Formula; Space group; Functional; Result; measured
monoclinic ordered Hf0.25Zr0.25Ti0.5O2; P2; GGA-PBE; "mass per unit volume 5.238 g/cm^3; average distance from each atom to its closest neighbor 1.963 Å; a-axis lattice constant 5.511 Å; cell parameter along the b axis 5.524 Å; c lattice constant 5.818 Å; angle β between the conventional lattice vectors a and c 118.0 deg"; -
hexagonal Ag4Ir3Pt; P-6m2; GGA-PBE; "mass per unit volume 15.55 g/cm^3; average distance from each atom to its closest neighbor 2.754 Å; a-axis lattice constant 5.524 Å; c lattice constant 4.862 Å; avg. distance from Ir to its 12 NNs 2.834 Å; avg. distance from Pt to its 12 NNs 2.837 Å"; -
cubic S3Se; Im-3m; GGA-PBEsol; "mass per unit volume 4.088 g/cm^3; average distance from each atom to its closest neighbor 2.610 Å; a-axis lattice constant 5.221 Å; avg. distance from Se to its 6 NNs 2.610 Å; avg. distance from S to its 6 NNs 2.610 Å"; S3Se (phase not stated): density = 2.44 g/cm³
orthorhombic AlAs2B3Sb2; Cmm2; GGA-PBEsol; "mass per unit volume 5.169 g/cm^3; average distance from each atom to its closest neighbor 2.219 Å; a-axis lattice constant 7.380 Å; cell parameter along the b axis 7.475 Å; c lattice constant 5.273 Å; avg. distance from Sb to its 4 NNs 2.348 Å"; -
Sc2BiAlO6; R-3; GGA-PBE; "mass per unit volume 5.531 g/cm^3; average distance from each atom to its closest neighbor 2.024 Å; a-axis lattice constant 5.589 Å; c lattice constant 14.05 Å; avg. distance from Sc to its 6 NNs 2.161 Å"; -
cubic CsI3Ti; Pm-3m; GGA-PBEsol; "mass per unit volume 5.031 g/cm^3; average distance from each atom to its closest neighbor 3.087 Å; a-axis lattice constant 5.701 Å; avg. distance from I to its 2 NNs 2.851 Å"; -
monoclinic ordered Ta0.5Nb0.5WSe1.5S2.5; Pm; r2SCAN+D3(BJ); "mass per unit volume 7.300 g/cm^3; average distance from each atom to its closest neighbor 2.460 Å; a-axis lattice constant 5.711 Å; cell parameter along the b axis 3.295 Å; c lattice constant 12.55 Å; angle β between the conventional lattice vectors a and c 90.32 deg"; -
tetragonal ordered LiZnAs0.5P0.5; P-4m2; GGA-PBE; "mass per unit volume 4.135 g/cm^3; average distance from each atom to its closest neighbor 2.522 Å; avg. distance from P to its 8 NNs 2.516 Å; avg. distance from As to its 8 NNs 2.560 Å"; -
Cu3Ni; Pm-3m; GGA-PBE; "mass per unit volume 8.884 g/cm^3; average distance from each atom to its closest neighbor 2.545 Å; a-axis lattice constant 3.599 Å; avg. distance from Ni to its 12 NNs 2.545 Å; avg. distance from Cu to its 12 NNs 2.545 Å"; -
orthorhombic ordered Cd0.25Hg0.75I1.25Br0.75; Pmm2; PBE+D3(BJ); "mass per unit volume 5.844 g/cm^3; average distance from each atom to its closest neighbor 2.743 Å; a-axis lattice constant 4.321 Å; cell parameter along the b axis 8.702 Å; c lattice constant 12.00 Å; avg. distance from I to its 2 NNs 2.816 Å"; -
cubic Br6CaRb2Zn; Fm-3m; GGA-PBE; "mass per unit volume 3.735 g/cm^3; average distance from each atom to its closest neighbor 2.919 Å; a-axis lattice constant 11.04 Å; avg. distance from Rb to its 12 NNs 3.903 Å"; -
rhombohedral Al2Cs2O3S; R-3m; GGA-PBE; "mass per unit volume 3.961 g/cm^3; average distance from each atom to its closest neighbor 2.256 Å; a-axis lattice constant 5.839 Å; c lattice constant 17.03 Å; avg. distance from O to its 2 NNs 1.750 Å; avg. distance from S to its 2 NNs 2.369 Å"; -